Simulation summary

We ran HSE06@PBE on an atomically thin sheet of HfTe₂I₂ and found that its ionisation energy is 5.63 eV.

When an atomically thin sheet of PtTe₂ (platinum telluride) (uniaxial ε = +1.5% along the shortest lattice translation) is calculated with GGA-PBE, the ionisation energy is 4.78 eV.

We ran GGA-PBE on an atomically thin sheet of ordered SnS₀.₅Se₀.₅ and found that its ionisation energy is 4.46 eV.

When an atomically thin sheet of ZrS₂ (zirconium sulfide) is calculated with HSE, the ionisation energy is 7.04 eV.

When an atomically thin sheet of BiCl₃ (bismuth chloride) (+1.6% in-plane uniaxial strain perpendicular to the shortest lattice vector, other dimensions fixed) is calculated with HSE, the ionisation energy is 8.54 eV.

We ran HSE06@PBE on an atomically thin sheet of MgH₂O₂ and found that its ionisation energy is 5.99 eV.

When an atomically thin sheet of ordered InSbS₁.₅TeSe₀.₅ is calculated with GGA-PBEsol (remark: doubtful), the ionisation energy is 5.03 eV.

We ran revTPSS on an atomically thin sheet of ordered W₀.₅Mo₀.₅Se₂ (biaxially strained in plane by +4.5%) and found that its ionisation energy is 5.38 eV.

We ran PBE+D3 on an atomically thin sheet of GaSe (gallium selenide) (uniaxial strain of +1.5% in the sheet plane, transverse to the shortest primitive vector) and found that its ionisation energy is 5.78 eV.

We ran GGA-PBE on a sheet of Bi2Te3 (+2% biaxial strain in its plane) and found that its ionisation energy is 5.54 eV.

When an atomically thin sheet of GaS (gallium sulfide) is calculated with GGA-PBEsol, the ionisation energy is 6.28 eV.

We ran LDA on a sheet of GeCrTe3 and found that its ionisation energy is 5.05 eV.

When a sheet of GeSe is calculated with GGA-PBE (remark: doubtful), the ionisation energy is 6.06 eV.

We ran GGA-PBE on a sheet of VS2 (+0.75% uniaxial strain along a shortest lattice vector) and found that its ionisation energy is 5.86 eV.

We ran GGA-PBE on an atomically thin sheet of SnO (tin oxide) and found that its ionisation energy is 5.39 eV.

We ran r2SCAN+rVV10 on an atomically thin sheet of InBi₂Sb₃S₉ (remark: doubtful) and found that its ionisation energy is 5.90 eV.

When an atomically thin sheet of TlBr (thallium bromide) is calculated with SCAN, the ionisation energy is 5.59 eV.

When an atomically thin sheet of ordered W₀.₅Mo₀.₅S₂ (cell parameters taken from WMoSe₄) is calculated with GGA-PBEsol, the ionisation energy is 5.62 eV.

We ran GGA-PBE on an atomically thin sheet of ordered W₀.₅Mo₀.₅S₀.₅Se₁.₅ (remark: doubtful) and found that its ionisation energy is 5.13 eV.

We ran LDA on an atomically thin sheet of CdSiCl₆ and found that its ionisation energy is 7.76 eV.

We ran HSE on an atomically thin sheet of ordered In₀.₅Ga₀.₅Se (biaxially strained in plane by +1.5%) (remark: doubtful) and found that its ionisation energy is 6.34 eV.

We ran HSE03 on an atomically thin sheet of MoTe₂ (molybdenum telluride) and found that its ionisation energy is 5.10 eV.

When a sheet of W2S3Se (+2% uniaxial strain along a shortest lattice vector) is calculated with GGA-PBE (remark: doubtful), the ionisation energy is 5.35 eV.

We ran HSE on an atomically thin sheet of ordered AlSe₀.₅S₀.₅ (biaxially strained in plane by +6%) and found that its ionisation energy is 6.28 eV.

When an atomically thin sheet of BiSbSeTe₂ (+3.2% in-plane uniaxial strain perpendicular to the shortest lattice vector, other dimensions fixed) is calculated with GGA-PBE (remark: doubtful), the ionisation energy is 5.33 eV.

We ran GGA-PBEsol on an atomically thin sheet of SnSSe (biaxially strained in plane by +1%) and found that its ionisation energy is 6.23 eV.

We ran GGA-PBE on an atomically thin sheet of PbO (lead oxide) and found that its ionisation energy is 4.67 eV.

When an atomically thin sheet of GaAsP₂ (uniaxial Δa/a_0 = +1.5% at fixed transverse dimensions, with a the shortest lattice vector) is calculated with WC (remark: doubtful), the ionisation energy is 5.64 eV.

When an atomically thin sheet of TiS₂ (titanium sulfide) (cell parameters taken from TiSe₂) is calculated with GGA-PBEsol, the ionisation energy is 5.92 eV.

When an atomically thin sheet of Sb₂S₃ is calculated with GGA-PBE, the ionisation energy is 5.89 eV.

When a sheet of MoS2 is calculated with RPBE, the ionisation energy is 5.85 eV.

When an atomically thin sheet of PbP (lead phosphide) is calculated with GGA-PBEsol, the ionisation energy is 5.34 eV.